{"formula": "magnesium nickel cobalt oxide (Mg30NiCoO32)", "sg": "P4/mmm, No. 123", "xc": "r2SCAN+U", "elastic stiffness constant C11 [GPa]": 312, "elastic stiffness constant C12 [GPa]": 97.1, "elastic stiffness constant C13 [GPa]": 97.2, "elastic stiffness constant C33 [GPa]": 313, "elastic stiffness constant C44 [GPa]": 151, "elastic stiffness constant C66 [GPa]": 152}
{"formula": "intermetallic YScCuGa", "sg": "F-43m, No. 216", "xc": "r²SCAN", "elastic stiffness constant C11 [GPa]": 128, "elastic stiffness constant C12 [GPa]": 58.6, "elastic stiffness constant C44 [GPa]": 44.5}
{"formula": "intermetallic Mn5Fe", "sg": "C2/m, No. 12", "xc": "r²SCAN", "elastic stiffness constant C44 [GPa]": 100, "elastic stiffness constant C55 [GPa]": 62.9, "elastic stiffness constant C66 [GPa]": 102, "elastic stiffness constant C15 [GPa]": -22.2, "elastic stiffness constant C25 [GPa]": 5.6, "elastic stiffness constant C35 [GPa]": 6.0}
{"formula": "intermetallic In4Ga2Bi3", "sg": "P-1, No. 2", "xc": "r2SCAN+rVV10", "elastic stiffness constant C24 [GPa]": 7.6, "elastic stiffness constant C25 [GPa]": -0.3, "elastic stiffness constant C26 [GPa]": -0.5, "elastic stiffness constant C34 [GPa]": -3.3, "elastic stiffness constant C35 [GPa]": -0.9, "elastic stiffness constant C36 [GPa]": 0.4}